Simulation summary

Q: What does r2SCAN on PBEsol geometries give for randomly distributed substitutional Ti on Al sites in tetragonal copper dialuminide (CuAl2) in No. 140 (11.9 per 100 lattice sites, or 18% of the Al sites)?
A: The rough share of the projected density of states at the Fermi level (on Cu) is 29 %, the rough share of the projected density of states at the Fermi level (on Al) is 15 % and the rough share of the projected density of states at the Fermi level (on Ti) is 56 %.

Q: What does r2SCAN on PBEsol geometries give for randomly distributed substitutional Hf on Ta sites in cubic elemental tantalum (Ta) in No. 229 (3.0 per 100 lattice sites)?
A: The rough share of the projected density of states at the Fermi level (on Ta) is 97 % and the rough share of the projected density of states at the Fermi level (on Hf) is 3 %.

Q: What does r2SCAN on PBEsol geometries give for randomly distributed substitutional Ir on Ti sites in orthorhombic titanium disilicide (TiSi2) in No. 70 (11.9 per 100 lattice sites, or 36% of the Ti sites) (remark: a cell changed shape, which a film might not allow)?
A: The rough share of the projected density of states at the Fermi level (on Ti) is 56 %, the rough share of the projected density of states at the Fermi level (on Si) is 21 % and the rough share of the projected density of states at the Fermi level (on Ir) is 23 %.

Task: estimate the GGA-PBEsol result for randomly distributed substitutional Mn on Ru sites in hexagonal elemental ruthenium (Ru) in No. 194 (12.0 per 100 lattice sites, begun with parallel moments).
Answer: rough share of the projected density of states at the Fermi level (on Ru) 81 % and rough share of the projected density of states at the Fermi level (on Mn) 19 %

Task: estimate the r2SCAN on PBEsol geometries result for amorphous W36Si24C40 (a-W36Si24C40) (melt-quenched) (remark: some light atoms bonded to each other; a learned potential made the glass).
Answer: rough share of the projected density of states at the Fermi level (on W) 82 %, rough share of the projected density of states at the Fermi level (on Si) 7 % and rough share of the projected density of states at the Fermi level (on C) 12 %

Task: estimate the GGA-PBEsol result for chemical (antisite) disorder in tetragonal Os2Al3 in No. 139 (long-range order parameter 0.75, where 1 is ordered and 0 random, begun with parallel moments).
Answer: rough share of the projected density of states at the Fermi level (on Al) 7 %

Q: What does r2SCAN on PBEsol geometries give for randomly distributed substitutional As on Rh sites in cubic elemental rhodium (Rh) in No. 225 (2.9 per 100 lattice sites)?
A: The rough share of the projected density of states at the Fermi level (on Rh) is 100 % and the rough share of the projected density of states at the Fermi level (on As) is 0.0 %.